{"formula": "a shorted capacitor of wurtzite GaN (0001) between N-ended TaN(111) electrodes", "case": "8 cation planes thick, rock-salt TaN strained to fit the film, abrupt single-domain model, at the interface that the polarization points away from", "xc": "r2SCAN+rVV10", "remark": "not checked against measurements; an electrode reconstructed", "areal density of contacts from the film's N to the electrode's Ta [per nm²]": 11.4, "shortest length of contacts from the film's N to the electrode's Ta [Å]": 2.21, "mean length of contacts from the film's N to the electrode's Ta [Å]": 2.21, "areal density of contacts from the film's Ga to the electrode's Ta [per nm²]": 34.2, "shortest length of contacts from the film's Ga to the electrode's Ta [Å]": 3.40, "mean length of contacts from the film's Ga to the electrode's Ta [Å]": 3.40}
{"formula": "hexagonal wurtzite Al₀.₆₇Sc₀.₃₃N(0001) slab between the N-terminated (111) surfaces of two TaN electrodes shorted together", "case": "t = 8 cation layers, cation-ordered alloy (minority species in zigzag chains), TaN (B1) strained to lattice-match the film, abrupt monodomain model, P directed away from this interface", "xc": "r2SCAN+rVV10", "remark": "not checked against measurements; the electrode is strained by up to 5.4%; an electrode reconstructed", "areal density of contacts from the film's N to the electrode's Ta [per nm²]": 7.2, "shortest length of contacts from the film's N to the electrode's Ta [Å]": 1.96, "mean length of contacts from the film's N to the electrode's Ta [Å]": 1.96, "areal density of contacts from the film's Sc to the electrode's N [per nm²]": 3.6, "shortest length of contacts from the film's Sc to the electrode's N [Å]": 2.49, "mean length of contacts from the film's Sc to the electrode's N [Å]": 2.49}
{"formula": "hexagonal wurtzite Ga₀.₆₇Sc₀.₃₃N(0001) slab between the N-terminated (111) surfaces of two TaN electrodes shorted together", "case": "t = 8 cation layers, cation-ordered alloy (minority species in zigzag chains), TaN (B1) strained to lattice-match the film, abrupt monodomain model, P directed away from this interface", "xc": "r2SCAN+rVV10", "remark": "not checked against measurements; the electrode is strained by up to 6.5%; an electrode reconstructed", "areal density of contacts from the film's N to the electrode's Ta [per nm²]": 7.0, "shortest length of contacts from the film's N to the electrode's Ta [Å]": 1.95, "mean length of contacts from the film's N to the electrode's Ta [Å]": 1.95, "areal density of contacts from the film's Sc to the electrode's N [per nm²]": 3.5, "shortest length of contacts from the film's Sc to the electrode's N [Å]": 2.66, "mean length of contacts from the film's Sc to the electrode's N [Å]": 2.66}
{"formula": "short-circuited Ta(110)/wurtzite AlN(0001)/Ta(110) capacitor", "case": "8 cation planes thick, bcc Ta strained to fit the film, abrupt single-domain model, at the interface that the polarization points away from", "xc": "r2SCAN+rVV10", "remark": "not checked against measurements", "areal density of contacts from the film's N to the electrode's Ta [per nm²]": 18.0, "shortest length of contacts from the film's N to the electrode's Ta [Å]": 2.08, "mean length of contacts from the film's N to the electrode's Ta [Å]": 2.35, "areal density of contacts from the film's Al to the electrode's Ta [per nm²]": 34.5, "shortest length of contacts from the film's Al to the electrode's Ta [Å]": 2.84, "mean length of contacts from the film's Al to the electrode's Ta [Å]": 3.16}